Simulation summary

1. fcc Ir symmetric tilt Σ5 (210)/[001] GB with Pt solute, solute at the most compressed Ir site of the GB, 1 atom per 0.83 nm²: DFT (r2SCAN) (remark: this method missed its lab check) E_seg relative to a substitutional site in bulk Ir (negative if bound) -0.06 eV
2. interfacial S in the Ir(111)/Ta-TaN(0001) coincidence interface (Ta-terminated TaN, WC structure type), substitutional solute on the Ir sublattice at 0.4 Å from the interfacial plane, 1.02 nm² per solute, 16:13 supercell matching, rotation 13.9°, in-plane strain in TaN of 2.7% and 2.7%: DFT (r2SCAN) (remark: not checked against measurements; an idealized interface, with no sites tried inside the TaN; the solute relaxes over 1 Å off that site) E_seg relative to a substitutional site in bulk Ir (negative if bound) -1.31 eV
3. P at the coincidence interface of Ir(111) with TiN(001), one solute atom per 1.02 nm², matched at 16:11 surface cells, rotated by 4.3°, TiN strained by 3.6% and 0.3%: DFT (r2SCAN) (remark: not checked against measurements; an idealized interface, with no sites tried inside the TiN) energy change on moving the solute from a substitutional site in bulk Ir to the most stable segregation site -1.36 eV
4. interfacial Mo in the Ir(111)/SiO₂(0001) coincidence interface (crystalline SiO₂, α-quartz structure, O-terminated), solute at the most open of the Ir sites, 0.83 nm² of interface per solute, matching 13:4 surface unit cells, rotated 13.9°, SiO₂ at -0.4% and -0.4% strain: DFT (r2SCAN) (remark: not checked against measurements; an idealized interface, with no sites tried inside the SiO2; the partner has distorted) E_seg relative to a substitutional site in bulk Ir (negative if bound) 0.20 eV
5. silicon at the coherent interface between Ir(111) and Ru(0001), in place of iridium at 1.1 Å from the interface, solute coverage of one atom per 0.77 nm², 1 surface cells matched to 1, twisted by 0°, ruthenium under 0.5% and 0.5% strain: DFT (r2SCAN) (remark: not checked against measurements; an idealized interface, with no sites tried inside the Ru) E_seg relative to a substitutional site in bulk Ir (negative if bound) 0.21 eV
6. W at the Ir(111)/3C-SiC(111) coincidence interface with Si-terminated SiC, solute at the most open of the Ir sites, 0.77 nm² of interface per solute, matching 4:3 surface unit cells, rotated 30°, SiC at 1.9% and 1.9% strain: DFT (r2SCAN) (remark: not checked against measurements; an idealized interface, with no sites tried inside the SiC) E_seg relative to a substitutional site in bulk Ir (negative if bound) 0.19 eV
7. Co at the coincidence interface of Ir(111) with bcc Ta(110), substituting on the most open Ir site, one solute atom per 0.77 nm², matched at 6:5 surface cells, rotated by 19.5°, Ta strained by 0.8% and -1.3%: DFT (r2SCAN) (remark: not checked against measurements; an idealized interface, with no sites tried inside the Ta) E_seg relative to a substitutional site in bulk Ir (negative if bound) 0.31 eV